## NpAgK2Cl8 in No. 10
r²SCAN+U results
E_f: -1.72 eV/atom

## ScLaO2Te in No. 63
DFT (r2SCAN) results
calculated smallest same-k valence-to-conduction gap with SOC: 1.77 eV

## Bi2AlLa in No. 191
r²SCAN+rVV10 results
electron occupation of the 5d subshell per lanthanum atom: 2.1
centroid of the occupied La 5d PDOS (E_F = 0): -2.11 eV
electron occupation of the 4f subshell per lanthanum atom: 0.2
centroid of the occupied La 4f PDOS (E_F = 0): -1.24 eV
electron occupation of the 3p subshell per aluminum atom: 2.0
electron occupation of the 6s subshell per bismuth atom: 1.7

## CeCuOSe in P4/nmm
DFT (r2SCAN) results
NN Ce–O separation: 2.35 Å
NN Cu–Se separation: 2.50 Å

## MnHg3S4 in No. 31
r²SCAN+rVV10 results
V/N: 24.5 Å3/atom

## NpBa2Rb3O6 in No. 12
DFT (r2SCAN) results
ratio of bulk to shear moduli (K/G): 2.06
longitudinal speed of sound: 4.00 km s⁻¹
transverse speed of sound: 2.17 km s⁻¹
mean sound speed: 2.42 km s⁻¹
θ_D: 264 K
κ_ph,min: 0.62 W/(m·K)

## MoBiYO6 in No. 163
DFT (r2SCAN) results
ab-plane effective electron mass: 0.92 mₑ
electron mass parallel to the c-axis: 0.76 mₑ

## Ga5Co6Ta in No. 65
DFT (r2SCAN) results
Ta 5d partial density of states at the Fermi level per eV per Ta atom: 0.35
Co 3d partial density of states at the Fermi level per eV per Co atom: 0.39
Ga 4s partial density of states at the Fermi level per eV per Ga atom: 0.021
Ga 4p partial density of states at the Fermi level per eV per Ga atom: 0.13

## PuNa2Br5 in No. 63
r²SCAN+U results
V/N: 36.7 Å3/atom

## Ta2IrPd6 in C2/m
DFT (r2SCAN) results
free-carrier plasma energy without interband screening: 3.50 eV
lowest bare plasma energy over all polarisations: 3.08 eV
lowest plasmon excitation energy: 23.37 eV
percentage of solar radiation absorbed by an opaque slab: 40 %
visible light transmission (VLT) through a 10 nm film: 18 %
hyperbolic bandwidth: 0.00 eV

## BeLiFrF4 in No. 14
DFT (r2SCAN) results
avg. Bader vol. (Fr): 39.9 Å^3
avg. Bader vol. (Li): 2.9 Å^3
avg. Bader vol. (Be): 1.3 Å^3
avg. Bader vol. (F): 16.4 Å^3

## CuGeIrS4 in No. 74
r²SCAN + SOC results
band gap E_g including spin-orbit coupling (r2SCAN): 0.78 eV

## C18H15F4IrNO in P-1
r²SCAN+rVV10 results
magnitude of e²qQ/h at the O site: 1.16 MHz
frequency of the uppermost O NQR line: 0.344 MHz

## AlVTa6 in No. 200
DFT (r2SCAN) results
d ln M/d ln V: 7.31
incompressibility K: 184 GPa

## CuNi6Fe in No. 187
DFT (r2SCAN) results
reflectance at 450 nm: 65 %
reflectance at 550 nm: 67 %
reflectance at 633 nm: 68 %
reflectance at 650 nm: 69 %

## FeTiGe in No. 62
DFT (r2SCAN) results
average Bader charge of Ti: 1.35 e
average Bader charge of Fe: -0.06 e
average Bader charge of Ge: -1.28 e

## Zn5La6Si in No. 65
DFT (r2SCAN) results
imaginary part of the interband dielectric function at 0.5 eV: 67
imaginary part of the interband dielectric function at 0.75 eV: 35
imaginary part of the interband dielectric function at 1 eV: 39
imaginary part of the interband dielectric function at 1.25 eV: 38
imaginary part of the interband dielectric function at 1.5 eV: 30
imaginary part of the interband dielectric function at 2 eV: 21

## La8As3P3N in No. 166
r²SCAN+rVV10 results
B_0: 72 GPa

## Ga2Pt4La3 in No. 12
DFT (r2SCAN) results
free-carrier plasma energy without interband screening: 3.47 eV
lowest bare plasma energy over all polarisations: 2.61 eV
lowest plasmon excitation energy: 12.29 eV
−Re(ε)/Im(ε) at a wavelength of 633 nm: 0.25
percentage of solar radiation absorbed by an opaque slab: 43 %
visible light transmission (VLT) through a 10 nm film: 34 %

## MoMnSr2O6 in No. 87
r²SCAN+U results
B_0: 155 GPa

## NiLaSi in No. 187
DFT (r2SCAN) results
plasma frequency: 4.12 eV
√⟨v_F²⟩: 4.31 ×10⁵ m/s
interconnect figure of merit ρλ: 13.8 ×10⁻¹⁶ Ω m²
lowest plasma frequency ω_p: 2.08 eV
Drude plasma energy (maximum over directions): 4.82 eV
ρλ product along the best axis: 10.5 ×10⁻¹⁶ Ω m²

## AlV12Sb3 in No. 47
DFT (r2SCAN) results
net μ_spin (SOC): 0.94 μB per formula unit

## GaPtPdMg in No. 216
DFT (r2SCAN) results
DOS at E_F with SOC: 0.39 per eV per atom

## AgYbSb in No. 62
DFT (r2SCAN) results
stiffness coefficient c11: 93.7 GPa
stiffness coefficient c12: 37.4 GPa
stiffness coefficient c13: 31.8 GPa
stiffness coefficient c22: 103 GPa
stiffness coefficient c23: 58.7 GPa
stiffness coefficient c33: 102 GPa